r²SCAN+rVV10 run on RuMoTi2 in P4/mmm, #123 finished: N(E) within ~0.4 eV of EF = 0.825 states/eV per atom
HISS run on Sc3As2 in Pnma, (010) surface, 5.8 Å film finished: E_vac − EF = 3.65 eV
r²SCAN run on famatinite-type InGa3P4 in I-42m, Ge substituting for In, 1 in 4 finished: substitution energy E_sub = 1.49 eV
HSE06 run on Pb3La5S in P63/mcm, #193, point defect S_i⁰, 36-atom supercell, elemental reference states (remark: doubtful: it includes the strain energy of another functional's geometry) finished: energy of formation = -1.99 eV
MACE-MPA-0 (machine-learned potential) run on In2Ag2GeO6 in C2/m, #12 finished: atomic volume = 15.6 A^3/atom
GGA-PBEsol run on Cd6Pb2Se4Te3S in Fmm2, #42 (remark: doubtful: the cell and its end members may not have kept one structure) finished: E_mix (ref. PbCd3Se2Te2 and PbCd3Se2S2, both Pmm2) = -3.747 meV per atom
r²SCAN run on K2TiWN4 in I-4, neutral Cu interstitial, 40-atom cell finished: max. displacement of host atoms = 0.666 angstrom
HSE06 run on Pt4Mo in I4/mmm, #139, point defect Ag_Pt (next to 12 Pt), 2.78% Ag doping finished: N(E) within ~0.4 eV of EF = 0.692 states/eV per atom
GGA-PBEsol run on HgI2, Al substituting for Hg in a sheet, 1 in 8 finished: calculated maximum gap around the Fermi energy = 1.672 eV, calculated energy gap between occupied and unoccupied states = 0.000 eV
HISS run on PtCo2Fe, film with its surfaces parallel to the (100) planes, thickness ≈ 7 Å, Mn substituted for the outermost Fe finished: E_vac − EF = 4.21 eV
r²SCAN+SOC run on MoNbZrN3 in P-3m1, #164, point defect H_i⁰, 48 atoms per supercell finished: N(E) within ~0.4 eV of EF = 0.369 states/eV per atom
MACE-MPA-0 (machine-learned potential) run on Zn4Mg3S2Se5 in R3m, #160, point defect S_i⁰, 42-atom supercell, elemental reference states finished: energy of formation = 1.20 eV
MVS run on GaMg3, film with its surfaces parallel to the (111) planes, around 12 Å in thickness (remark: doubtful: the run may have ended in a false, metastable or unconverged electronic or spin state) finished: E_vac − EF = 3.81 eV
GGA-PBEsol run on Sn4Cu2Ag(10-11) surface in R-3m, #166, film thickness 7.4 Å finished: surface energy = 0.68 J/m²
LDA run on AcLiSbH in P3m1, #156, point defect Li_i⁰, 32-atom supercell, elemental reference states (remark: doubtful: it includes the strain energy of another functional's geometry) finished: energy of formation = 1.23 eV
SCAN+rVV10 run on TaRb3Se2Po2(110) surface in Fmm2, #42, film thickness 12.7 Å finished: calculated E_gap = 1.80 eV